{"compound": "gaseous Rh(NMe2)2", "system": "name: bis(dimethylamido)rhodium", "method": "ωB97M-V//ωB97X-D3(BJ)", "remark": "not checked against measurements", "EA (vertical) [eV]": 0.92}
{"compound": "gaseous MoOI2", "system": "name: diiodooxomolybdenum", "method": "ωB97M-V//ωB97X-D3(BJ)", "remark": "not checked against measurements; probably a little low, as the bonds to iodine come out too short", "EA (vertical) [eV]": 2.35, "anion VDE [eV]": 2.50}
{"compound": "gaseous (CF3CO)2O", "system": "name: trifluoroacetic anhydride", "method": "PBE0-D3(BJ)//ωB97X-D3(BJ)", "remark": "not checked against measurements", "EA (vertical) [eV]": 0.77, "anion VDE [eV]": 2.84}
{"compound": "gaseous RhOI", "system": "name: iodooxorhodium", "method": "r²SCAN-D4//ωB97X-D3(BJ)", "remark": "not checked against measurements; probably a little low, as the bonds to iodine come out too short", "EA (vertical) [eV]": 2.32, "anion VDE [eV]": 3.10}
{"compound": "gaseous B2Br4", "system": "name: diboron tetrabromide", "method": "PBE0-D3(BJ)//ωB97X-D3(BJ)", "remark": "not checked against measurements", "EA (vertical) [eV]": 0.83, "adiabatic EA [eV]": 2.17, "anion VDE [eV]": 2.60}
{"compound": "gaseous SiOF2", "system": "name: difluorooxosilicon", "method": "PBE0-D3(BJ)//ωB97X-D3(BJ)", "remark": "not checked against measurements", "EA (vertical) [eV]": 0.60, "adiabatic EA [eV]": 1.66, "anion VDE [eV]": 2.90}
{"compound": "gaseous WCl5(OMe2)", "system": "name: pentachloro(dimethyl ether)tungsten", "method": "ωB97M-V//ωB97X-D3(BJ)", "remark": "not checked against measurements", "EA (vertical) [eV]": 3.10}
{"compound": "gaseous Nb(O)H", "system": "name: hydridooxoniobium", "method": "ωB97M-V//ωB97X-D3(BJ)", "remark": "not checked against measurements; spin-contaminated", "EA (vertical) [eV]": 0.96}
{"compound": "gaseous IrI3", "system": "name: iridium triiodide", "method": "r²SCAN-D4//ωB97X-D3(BJ)", "remark": "not checked against measurements; a ground state's spin is unsure; probably a little low, as the bonds to iodine come out too short", "EA (vertical) [eV]": 2.64, "anion VDE [eV]": 3.11}
{"compound": "gaseous Mo(CO)2", "system": "name: dicarbonylmolybdenum", "method": "r²SCAN-D4//ωB97X-D3(BJ)", "remark": "not checked against measurements; a ground state's spin is unsure", "EA (vertical) [eV]": 1.21, "adiabatic EA [eV]": 1.39}
{"compound": "gaseous Mo(MeCp)(CO)(NO)", "system": "name: carbonyl(methylcyclopentadienyl)(nitrosyl)molybdenum", "method": "ωB97M-V//ωB97X-D3(BJ)", "remark": "not checked against measurements", "EA (vertical) [eV]": 1.09, "adiabatic EA [eV]": 1.45, "anion VDE [eV]": 2.00}
{"compound": "gaseous SrI", "system": "name: strontium monoiodide", "method": "r²SCAN-D4//ωB97X-D3(BJ)", "remark": "not checked against measurements; the neutral has a lower form; probably a little low, as the bonds to iodine come out too short", "EA (vertical) [eV]": 0.99}
{"compound": "gaseous MnO2", "system": "name: manganese dioxide", "method": "r²SCAN-D4//ωB97X-D3(BJ)", "remark": "not checked against measurements", "EA (vertical) [eV]": 1.87, "adiabatic EA [eV]": 2.15}
{"compound": "gaseous CI2", "system": "name: diiodomethylene", "method": "r²SCAN-D4//ωB97X-D3(BJ)", "remark": "not checked against measurements", "EA (vertical) [eV]": 1.98, "adiabatic EA [eV]": 2.36, "anion VDE [eV]": 2.45}
{"compound": "gaseous WClBr4", "system": "name: tetrabromochlorotungsten", "method": "ωB97M-V//ωB97X-D3(BJ)", "remark": "not checked against measurements", "EA (vertical) [eV]": 3.45}
{"compound": "gaseous PbI2", "system": "name: lead diiodide", "method": "ωB97M-V//ωB97X-D3(BJ)", "remark": "not checked against measurements; probably a little low, as the bonds to iodine come out too short", "EA (vertical) [eV]": 1.74, "anion VDE [eV]": 2.05}